Within HSE06, ordered AlAs0.2Sb0.8 [R3m, #160] (+3% strain along the [1-100] axis, no transverse cell relaxation) is found to have a nearest-neighbor distance averaged over all atoms of 2.624 Å, a shortest As–neighbor distance in the first coordination shell of 2.482 Å and a longest As–X distance (X = first-shell neighbor) of 2.644 Å.
CuAuSrSi2 [I-4m2, #119] (+1.6% strain along the [001] axis, no transverse cell relaxation) was studied in r²SCAN, where its nearest-neighbor distance averaged over all atoms equals 2.641 Å, its shortest Sr–neighbor distance in the first coordination shell equals 3.265 Å and its longest Sr–X distance (X = first-shell neighbor) equals 3.346 Å.
Li2B [R-3m, #166] (same cell size and shape as Mg2B) was studied in r²SCAN, where its nearest-neighbor distance averaged over all atoms equals 2.401 Å and its mean radius of the first coordination shell around the lithium site equals 2.896 Å.
Within r²SCAN, Zn4CsP2As [P4/mmm, #123] (same cell size and shape as CsCd4P2As) is found to have a nearest-neighbor distance averaged over all atoms of 2.735 Å and an average of the 8 shortest interatomic distances from the Zn site of 2.882 Å.
zinc-blende ZnSe [F-43m] (+2% biaxial strain in the (110) plane, other dimensions held) was studied in r²SCAN, where its nearest-neighbor distance averaged over all atoms equals 2.480 Å, its shortest Se–neighbor distance in the first coordination shell equals 2.480 Å and its longest Se–X distance (X = first-shell neighbor) equals 2.492 Å.
InSiTe3 [P-31m, #162] (-2.4% strain along the [1-100] axis, no transverse cell relaxation) was studied in HSE06+D3, where its nearest-neighbor distance averaged over all atoms equals 2.548 Å, its shortest In–neighbor distance in the first coordination shell equals 2.963 Å and its longest In–X distance (X = first-shell neighbor) equals 3.004 Å.
Within HSE06+D3, ScHAt2 [P63/mmc, #194] (same cell size and shape as YHAt2) is found to have a nearest-neighbor distance averaged over all atoms of 2.716 Å and an average of the 3 shortest interatomic distances from the Sc site of 2.332 Å.
MgY3N [Pm-3m] (+3% biaxial strain in the (001) plane, other dimensions held) was studied in r²SCAN, where its nearest-neighbor distance averaged over all atoms equals 2.682 Å, its shortest Mg–neighbor distance in the first coordination shell equals 3.503 Å and its longest Mg–X distance (X = first-shell neighbor) equals 3.554 Å.